Within RPA@r²SCAN, TaLiO<sub>2</sub> (No. 194) is found to have a formation energy per atom of -2.57 eV per atom. V<sub>2</sub>Ti<sub>4</sub>C<sub>3</sub> (No. 157) was studied in HSE, where its formation energy per atom equals -0.67 eV per atom. Within r²SCAN, SnAl<sub>2</sub>Co<sub>2</sub>Si (No. 74) is found to have a formation energy per atom of -0.23 eV per atom. Within GGA-PBEsol, Sc3ZnO (P63/m) is found to have a formation energy per atom of -1.38 eV per atom. Sc<sub>2</sub>AgLiSe<sub>3</sub>Te (No. 1) was studied in N12 (remark: doubtful: it includes the strain energy of another functional's geometry), where its formation energy per atom equals -0.96 eV per atom. CdAsP (No. 24) was studied in SevenNet-l3i5 (machine-learned potential), where its formation energy per atom equals -0.09 eV per atom. Ti<sub>2</sub>WHfSi<sub>4</sub> (No. 25) was studied in MS2 (remark: doubtful: it includes the strain energy of another functional's geometry), where its formation energy per atom equals -0.26 eV per atom. Within AM05, SnZnLi<sub>2</sub>S<sub>3</sub>Se (No. 1) is found to have a formation energy per atom of -0.89 eV per atom. Within rMS-RPBEl, TaBa<sub>2</sub>S<sub>2</sub>Se<sub>2</sub> (No. 139) is found to have a formation energy per atom of -1.56 eV per atom. Cu<sub>3</sub>SrS<sub>2</sub>O<sub>2</sub> (No. 38) was studied in WC (remark: doubtful: it relaxed to a cell whose proportions differ from the given one's by over 8%), where its formation energy per atom equals -0.74 eV per atom. Within DFT-LDA, Nb<sub>5</sub>TaS<sub>6</sub> (No. 162) is found to have a formation energy per atom of -1.22 eV per atom. Within PET-OMat-S (machine-learned potential), Nb<sub>2</sub>Hf<sub>2</sub>CN<sub>2</sub> (No. 44) is found to have a formation energy per atom of -1.12 eV per atom. Within r²SCAN, WMoPt2 (Pmmm) is found to have a formation energy per atom of -0.23 eV per atom. VSnHf<sub>2</sub>Se<sub>8</sub> (No. 156) was studied in HSE (remark: doubtful: it includes the strain energy of another functional's geometry), where its formation energy per atom equals -1.04 eV per atom. Cu3Al5 (Pmm2) was studied in PET-MAD-S 1.6 (machine-learned potential), where its formation energy per atom equals -0.09 eV per atom. WNb<sub>3</sub>Ta<sub>2</sub> (No. 166) was studied in mBEEF, where its formation energy per atom equals 0.11 eV per atom. Within GGA-PBEsol, AuAgIr<sub>2</sub>Y<sub>4</sub>C<sub>2</sub> (No. 139) is found to have a formation energy per atom of -0.64 eV per atom. Within DFT-LDA, Cu2B2STeSe2 (C2) is found to have a formation energy per atom of -0.13 eV per atom. Within GGA-PBEsol, In<sub>2</sub>Cu<sub>3</sub> (No. 164) is found to have a formation energy per atom of 0.02 eV per atom. Within optPBE-vdW, W<sub>2</sub>P<sub>3</sub> (No. 187) is found to have a formation energy per atom of -0.34 eV per atom. PbSnSeTe (No. 25) was studied in SevenNet-l3i5 (machine-learned potential), where its formation energy per atom equals -0.41 eV per atom. PtSrF (No. 166) was studied in DFT-LDA (remark: doubtful: it includes the strain energy of another functional's geometry), where its formation energy per atom equals -2.30 eV per atom. Within r²SCAN, InCoPdSc (No. 216) is found to have a formation energy per atom of -0.58 eV per atom. D03 AlCu<sub>3</sub> was studied in OFR2, where its formation energy per atom equals -0.17 eV per atom. In experiments on AlCu3 (phase not stated), the formation enthalpy is -16.8 kcal/mol (298 K).